## HfZrRuCo (F-43m), (110) surface, 4.5 Å film
DFT-LDA results
remark: doubtful: it includes the strain energy of another functional's geometry
surface energy: 2.18 J/m2

## Li₄SrBi₂ (R3̄m), (112̄0)-oriented surface, 7.2 Å thick film
DFT (PBEsol) results
surface energy: 0.68 J/m2

## MoRuNi (P21/m), (010) surface, 6.3 Å film
DFT (PBEsol) results
surface energy: 2.83 J/m2

## KPF6 (R-3), (11-20) surface, 3.7 Å film
r2SCAN+D3(BJ)-ATM results
surface energy: 0.19 J/m2

## BaPtZn (P6₃/mmc), (112̄0)-oriented surface, 8.8 Å thick film
r2SCAN meta-GGA results
surface energy: 0.73 J/m2

## TaFe (Pm3̄m), (110)-oriented surface, 4.3 Å thick film
HSE06 hybrid DFT results
remark: doubtful: it includes the strain energy of another functional's geometry
surface energy: 2.69 J/m2

## BaVN₃ (Cmcm), (100)-oriented surface, 4.2 Å thick film
r2SCAN meta-GGA results
remark: doubtful: it includes the strain energy of another functional's geometry
surface energy: 1.34 J/m2

## Ag₂CuAl₄ (Imm2), (010)-oriented surface, 9.6 Å thick film
EAM (force field) results
surface energy: 1.08 J/m2